DFT results

At the r²SCAN level, Pb$_4$Ti$_3$GeO$_{12}$ in No. 107 shows a shear modulus of 49 GPa and a Young's modulus of 122 GPa.
According to r²SCAN, a (112)-oriented surface of GdYH$_2$O$_2$ in No. 122 (remark: may be polar) has a surface energy of 1.14 J/m².
According to r²SCAN, Y$_5$Mg$_4$In$_{17}$Sn$_4$N$_{30}$ in No. 143 (temperature: 300, grain: 50) has a lattice thermal conductivity in its best direction at 300 K by the Boltzmann equation in r2SCAN of 21.26 W/(m K), a mean lattice thermal conductivity with one isotope of each element at 300 K by the Boltzmann equation in r2SCAN of 19.74 W/(m K), a share of the heat-carrying phonons' scattering that is by four-phonon collisions at 300 K by the Boltzmann equation in r2SCAN of 6.0 %, a free path beyond which half of the heat is carried at 300 K by the Boltzmann equation in r2SCAN of 209.8 nm, a lattice thermal conductivity along a at 300 K by the Boltzmann equation in r2SCAN of 21.26 W/(m K) and a lattice thermal conductivity along b at 300 K by the Boltzmann equation in r2SCAN of 21.26 W/(m K).
According to r²SCAN+rVV10, NaAlTe$_2$ in No. 140 has a calculated least direct gap of 1.73 eV.